First-principles data

With DFT-PBEsol, we obtain for Sc$_3$InGa$_2$N$_6$ [C2/m, no. 12] (remark: doubtful: it includes the strain energy of another functional's geometry) a formation energy of -0.99 eV/atom.